When K2U2VSe6 (potassium uranium vanadium selenide) in C2/m is calculated with r²SCAN+rVV10, the VBM-referenced center of mass of the occupied V 3d partial DOS is -1.41 eV, the Se 4p orbital occupancy per atom is 4.6 and the VBM-referenced center of mass of the occupied Se 4p partial DOS is -2.95 eV.

We ran r2SCAN meta-GGA on Sr2Ir2Al in C2/c and found that its Ir 5d orbital occupancy per atom is 8.5, its Ir 5d-band center vs. E_F (occupied states) is -2.09 eV, its Al 3p orbital occupancy per atom is 2.2 and its Al 3p-band center vs. E_F (occupied states) is -2.77 eV.

When Sr2LaF8 in Immm is calculated with r2SCAN meta-GGA, the electron DOS effective mass is 9.0 mₑ, the CB effective density of states at 300 K is 6.8e+20 cm⁻³, the hole mass is 8.0 mₑ, the density of states effective mass of holes is 6.4 mₑ, the 300 K effective density of valence-band states N_V is 4.1e+20 cm⁻³ and the ΔE to next VB (same spin) is 0.00 eV.

When SrSnBr4 (strontium tin bromide) in P2/m is calculated with r²SCAN+rVV10, the mean Sr Bader volume is 19.5 Å^3, the mean Sn Bader volume is 24.0 Å^3 and the mean Br Bader volume is 41.3 Å^3.

We ran r2SCAN meta-GGA on PrRh3C (praseodymium rhodium carbide) in Pm-3m and found that its average volume per atom is 15.0 Å^3/atom.

When RbCdSbBr6 in P312 is calculated with r²SCAN+rVV10 shifted to the HSE06 gap, the n_o(589 nm) is 2.12 and the refractive index along the c axis at 589 nm is 2.08.

We ran r2SCAN meta-GGA on Ti2CN in R-3m and found that its ε_2 at 0.5 eV excluding the intraband (Drude) term is 6.5, its ε_2 at 0.75 eV excluding the intraband (Drude) term is 5.2, its ε_2 at 1 eV excluding the intraband (Drude) term is 4.9, its ε_2 at 1.25 eV excluding the intraband (Drude) term is 4.2, its ε_2 at 1.5 eV excluding the intraband (Drude) term is 4.4 and its ε_2 at 2 eV excluding the intraband (Drude) term is 5.7.

When Sr2CuWO6 (strontium copper tungsten oxide) in I4/mmm is calculated with r2SCAN meta-GGA, the formation enthalpy is -2.48 eV atom⁻¹.

We ran r²SCAN+rVV10 on C14H40N6O16 in P-1 and found that its electron DOS effective mass is 20 mₑ, its CB effective density of states at 300 K is 2.2e+21 cm⁻³, its energy difference between the first and second conduction bands is 0.35 eV, its hole mass is 31 mₑ, its density of states effective mass of holes is 13 mₑ and its 300 K effective density of valence-band states N_V is 1.1e+21 cm⁻³.

We ran HSE06 hybrid DFT on Ca2MnVO7 (calcium manganese vanadium oxide) in Cm and found that its maximum absolute site-projected moment within Mn spheres is 1.52 Bohr magnetons.

When the Sc-Hf-Zr compound ScHf5Zr2 in Fmm2 is calculated with r2SCAN meta-GGA, the N(E_F) including spin-orbit coupling is 0.63 per eV per atom and the spin-orbit-corrected cohesive energy E_coh is 5.66 eV atom⁻¹.

We ran r2SCAN meta-GGA on Ba6Pt2N in P21/c and found that its mean Ba Bader volume is 36.3 Å^3, its mean Pt Bader volume is 46.4 Å^3 and its mean N Bader volume is 19.3 Å^3.